According to DFT-r2SCAN, Y3Ag3Al8 (space group Immm, orthorhombic) has a reflectance at a wavelength of 450 nm of 60 %, a reflectance at a wavelength of 550 nm of 58 %, a reflectance at a wavelength of 633 nm of 60 % and a reflectance at a wavelength of 650 nm of 60 %. According to r2SCAN+rVV10, SrYbCd2Bi4 (space group I4mm, tetragonal) has a reflectance at a wavelength of 450 nm of 56 %, a reflectance at a wavelength of 550 nm of 48 %, a reflectance at a wavelength of 633 nm of 45 % and a reflectance at a wavelength of 650 nm of 45 %. According to DFT-r2SCAN, RhIr (space group P4/mmm, tetragonal) has a reflectance at a wavelength of 450 nm of 77 %, a reflectance at a wavelength of 550 nm of 79 %, a reflectance at a wavelength of 633 nm of 79 % and a reflectance at a wavelength of 650 nm of 79 %. According to DFT-r2SCAN, Mg5In6 (space group C2/m, monoclinic) has a reflectance at a wavelength of 450 nm of 86 %, a reflectance at a wavelength of 550 nm of 84 %, a reflectance at a wavelength of 633 nm of 84 % and a reflectance at a wavelength of 650 nm of 83 %. According to DFT-r2SCAN, Ce6Mg23P (space group Fm-3m, cubic) has a reflectance at a wavelength of 450 nm of 62 %, a reflectance at a wavelength of 550 nm of 58 %, a reflectance at a wavelength of 633 nm of 62 % and a reflectance at a wavelength of 650 nm of 63 %. According to DFT-r2SCAN, Sc5Al2Bi2 (space group Cmce, orthorhombic) has a reflectance at a wavelength of 450 nm of 39 %, a reflectance at a wavelength of 550 nm of 39 %, a reflectance at a wavelength of 633 nm of 43 % and a reflectance at a wavelength of 650 nm of 44 %. At the DFT-r2SCAN level, Y4AuC2S (space group P-6m2, hexagonal) shows a reflectance at a wavelength of 450 nm of 48 %, a reflectance at a wavelength of 550 nm of 46 %, a reflectance at a wavelength of 633 nm of 40 % and a reflectance at a wavelength of 650 nm of 39 %. According to DFT-r2SCAN, Sr3N2 (space group R-3, rhombohedral) has a reflectance at a wavelength of 450 nm of 27 %, a reflectance at a wavelength of 550 nm of 25 %, a reflectance at a wavelength of 633 nm of 26 % and a reflectance at a wavelength of 650 nm of 27 %. According to DFT-r2SCAN, Cu6SnSi (space group Pmm2, orthorhombic) has a reflectance at a wavelength of 450 nm of 58 %, a reflectance at a wavelength of 550 nm of 52 %, a reflectance at a wavelength of 633 nm of 41 % and a reflectance at a wavelength of 650 nm of 39 %. At the r2SCAN+rVV10 level, IrTe2 (space group P-3m1) shows a reflectance at a wavelength of 450 nm of 49 %, a reflectance at a wavelength of 550 nm of 44 %, a reflectance at a wavelength of 633 nm of 44 % and a reflectance at a wavelength of 650 nm of 45 %. According to DFT-r2SCAN, LaRuSi (space group P4/nmm) has a reflectance at a wavelength of 450 nm of 41 %, a reflectance at a wavelength of 550 nm of 48 %, a reflectance at a wavelength of 633 nm of 45 % and a reflectance at a wavelength of 650 nm of 44 %. At the DFT-r2SCAN level, CaZn5 (space group Pnma) shows a reflectance at a wavelength of 450 nm of 63 %, a reflectance at a wavelength of 550 nm of 61 %, a reflectance at a wavelength of 633 nm of 61 % and a reflectance at a wavelength of 650 nm of 60 %. At the DFT-r2SCAN level, Ti3Fe2Be (space group P4/mmm, tetragonal) shows a reflectance at a wavelength of 450 nm of 56 %, a reflectance at a wavelength of 550 nm of 57 %, a reflectance at a wavelength of 633 nm of 59 % and a reflectance at a wavelength of 650 nm of 59 %. At the DFT-r2SCAN level, Mg2Zr3TaN6 (space group C2/m, monoclinic) shows a reflectance at a wavelength of 450 nm of 14 %, a reflectance at a wavelength of 550 nm of 40 %, a reflectance at a wavelength of 633 nm of 61 % and a reflectance at a wavelength of 650 nm of 63 %. According to DFT-r2SCAN, MgHfZr2 (space group R-3m, rhombohedral) has a reflectance at a wavelength of 450 nm of 58 %, a reflectance at a wavelength of 550 nm of 60 %, a reflectance at a wavelength of 633 nm of 57 % and a reflectance at a wavelength of 650 nm of 56 %. According to DFT-r2SCAN, BaCu5In (space group I-4m2, tetragonal) has a reflectance at a wavelength of 450 nm of 50 %, a reflectance at a wavelength of 550 nm of 54 %, a reflectance at a wavelength of 633 nm of 68 % and a reflectance at a wavelength of 650 nm of 70 %. According to DFT-r2SCAN, Sr2Ag6InGa (space group C2/m, monoclinic) has a reflectance at a wavelength of 450 nm of 67 %, a reflectance at a wavelength of 550 nm of 70 %, a reflectance at a wavelength of 633 nm of 69 % and a reflectance at a wavelength of 650 nm of 70 %. According to DFT-r2SCAN, La4Ge2C (space group Cmce, orthorhombic) has a reflectance at a wavelength of 450 nm of 44 %, a reflectance at a wavelength of 550 nm of 42 %, a reflectance at a wavelength of 633 nm of 42 % and a reflectance at a wavelength of 650 nm of 42 %. At the DFT-r2SCAN level, ScPt2Au (space group I4/mmm, tetragonal) shows a reflectance at a wavelength of 450 nm of 48 %, a reflectance at a wavelength of 550 nm of 54 %, a reflectance at a wavelength of 633 nm of 60 % and a reflectance at a wavelength of 650 nm of 59 %. According to r2SCAN+rVV10, BaPtAuBiSb (space group P21/m) has a reflectance at a wavelength of 450 nm of 44 %, a reflectance at a wavelength of 550 nm of 42 %, a reflectance at a wavelength of 633 nm of 49 % and a reflectance at a wavelength of 650 nm of 51 %. According to DFT-r2SCAN, Sr2AgGaN (space group P2_1/m, monoclinic) has a reflectance at a wavelength of 450 nm of 32 %, a reflectance at a wavelength of 550 nm of 38 %, a reflectance at a wavelength of 633 nm of 45 % and a reflectance at a wavelength of 650 nm of 45 %. At the DFT-r2SCAN level, Sr2Cu3InGe4 (space group P-4m2, tetragonal) shows a reflectance at a wavelength of 450 nm of 47 %, a reflectance at a wavelength of 550 nm of 44 %, a reflectance at a wavelength of 633 nm of 45 % and a reflectance at a wavelength of 650 nm of 46 %. At the DFT-r2SCAN level, TaCo4Zn (space group F-43m, cubic) shows a reflectance at a wavelength of 450 nm of 53 %, a reflectance at a wavelength of 550 nm of 56 %, a reflectance at a wavelength of 633 nm of 59 % and a reflectance at a wavelength of 650 nm of 60 %. According to DFT-r2SCAN, Sr2In2Al (space group C2/m, monoclinic) has a reflectance at a wavelength of 450 nm of 57 %, a reflectance at a wavelength of 550 nm of 56 %, a reflectance at a wavelength of 633 nm of 53 % and a reflectance at a wavelength of 650 nm of 53 %.